intermetallic V₆PdPt (Pm3̄, cubic), 1 + 1 superlattice / GAM / density of states within about 0.4 eV of the Fermi level: 1.373 states/eV per atom
TaVPd (P4mm), 1 + 1 superlattice / AM05 / density of states within about 0.4 eV of the Fermi level: 0.940 states/eV per atom
hexagonal magnesium diboride / TPSS / density of states within about 0.4 eV of the Fermi level: 0.226 states/eV per atom
δ′-Ti2N (I41/amd) / PBEsol / density of states within about 0.4 eV of the Fermi level: 0.471 states/eV per atom
intermetallic Ta₄W₂TiAl (P4/mmm, tetragonal), 2 + 2 superlattice / r2SCAN / density of states within about 0.4 eV of the Fermi level: 0.883 states/eV per atom
A15 Mo3Si (Pm-3n) / r²SCAN+SOC (remark: doubtful: the k-mesh, or the interpolation on it, may be too coarse) / density of states within about 0.4 eV of the Fermi level: 0.462 states/eV per atom
ScTiRuCo (P4mm) / AM05 / density of states within about 0.4 eV of the Fermi level: 0.540 states/eV per atom / spin polarisation near the Fermi level: 5.88 % / largest spin moment on one atom: 0.308 μB
intermetallic RuRhCo (Pmm2, orthorhombic) / r2SCAN / density of states within about 0.4 eV of the Fermi level: 1.028 states/eV per atom / spin polarisation near the Fermi level: -26.62 % / largest spin moment on one atom: 2.061 μB